Simulation summary

According to PET-MAD-S 1.6 (machine-learned potential), IrSbTe (space group No. 198) has a formation energy of -0.5 eV/atom.
At the BEEF-vdW level, AlCo2Cu2(101) (space group No. 139) (8.2 Å thick film) (remark: doubtful: it includes the strain energy of another functional's geometry) shows a surface energy of 1.9 J/m2.
At the r²SCAN level, a substitutional Te impurity at the Zn site (TeZn) in N3PZn2 (space group No. 8) (sublattice concentration 1/12) shows a lattice constant a of 5.542 Å, a lattice constant b of 9.466 Å, a lattice constant c of 4.968 Å, a mean distance from the doped site to its 4 nearest neighbours of 2.366 Å and a change in volume per atom of 3.982 %.
According to r²SCAN, the (10-10) surface of KLi2AsBr6 (space group R-3) (7.7 Å film) (remark: doubtful: it includes the strain energy of another functional's geometry) has a surface energy of 0.2 J/m2.
According to MACE-MPA-0 (machine-learned potential), Sc substituting for Ca in CsCaP (space group P4/nmm) (1 in 8) has a substitution energy of 0.3 eV.
According to SG4, Mo4S10Ta (space group No. 8) (remark: doubtful: it includes the strain energy of another functional's geometry) has a formation energy of -1.0 eV/atom.
According to r²SCAN+rVV10, Mg8Ag6AlGa (space group I4/mmm) (remark: doubtful: the cell and its end members may not have kept one structure) has an energy of mixing from Mg4Ag3Ga and Mg4Ag3Al in the P4/mmm structure of 2.194 meV/atom.
According to GGA-PBEsol, a substitutional Sb impurity at the As site (SbAs) (8-fold site) in As2W (space group No. 12) (sublattice concentration 1/24) has a substitution energy of 0.7 eV.
At the HSE level, Si2TiV2W (space group No. 6) shows a volume of 14 Å³/atom.
According to r²SCAN+SOC, a neutral C interstitial in VW2Si6 (space group C222) (36-atom cell) has a density of states within about 0.4 eV of the Fermi level of 0.228 states/eV per atom.
According to vdW-DF-cx, the (11-20) surface of MgSn4Te5 (space group R-3m) (4.4 Å film) has an ionization energy of 5.0 eV.
At the GGA-PBEsol level, BaRhIrSn2 (space group P4/nmm) (remark: without LO-TO splitting) shows a highest zone-center phonon frequency of 192 cm-1.
At the GGA-PBEsol level, Ag2InO4Sc(10-10) (space group No. 164) (11.2 Å thick film) shows an ionization energy of 5.5 eV.
At the GGA-PBEsol level, CdIn4MnRh6 (space group No. 65) shows a formation energy of -0.3 eV/atom.
According to HSE, BiN2SnTi4 (space group No. 187) has a density of states within about 0.4 eV of the Fermi level of 0.420 states/eV per atom.
According to GGA-PBEsol, a substitutional Sn impurity at the Ga site (SnGa) (site 4 of 6) in As2Ga6N3Sb (space group No. 8) (sublattice concentration 1/18) has a density of states within about 0.4 eV of the Fermi level of 0.073 states/eV per atom.
According to r²SCAN+D3(BJ)-ATM, a substitutional N impurity at the O site (N(O)) (site 3 of 6) in In2O6VZn (space group No. 1) (sublattice concentration 1/18) has a net spin moment of the cell of 2 μB and a largest spin moment on one atom of 0.802 μB.
According to rVV10, a substitutional Pt impurity at the Ag site (PtAg) (11-fold site) in Ag7Au2 (space group No. 189) (sublattice concentration 1/21) has a density of states within about 0.4 eV of the Fermi level of 0.292 states/eV per atom.
At the HSE level, Fr2Cs2CuBr3 (space group Cmmm) shows a mean electron effective mass of 0.53 m_e.
According to MACE-MPA-0 (machine-learned potential), a neutral Ag-site vacancy (VAg) in AgO3Ru (space group No. 47) (30-atom cell, chemical potentials of the pure elements) has a formation energy of 0.3 eV.
According to HSE, a substitutional Re impurity at the In site (ReIn) in delafossite AgInO2 (space group No. 166) (sublattice concentration 1/7) (remark: doubtful: the moment doesn't fit the electron count, so bands are partly filled on this k-mesh) has a calculated widest gap near the Fermi level of 0.596 eV, a calculated gap between filled and empty levels of 0.000 eV, a net spin moment of the cell of 2.25 μB and a largest spin moment on one atom of 1.802 μB. In experiments on undoped AgInO2 (R-3m), the band gap is 2.0 eV.
According to LDA, Ga2TiZr2 (space group No. 127) (remark: doubtful: it includes the strain energy of another functional's geometry) has a formation energy of -0.5 eV/atom.
According to GGA-PBEsol, HgTb(110) (space group No. 221) (5.2 Å thick film) has a work function of 3.3 eV.
At the optB86b-vdW level, Be3Te7Zn4 (space group No. 160) (remark: doubtful: it includes the strain energy of another functional's geometry) shows a formation energy of -0.4 eV/atom.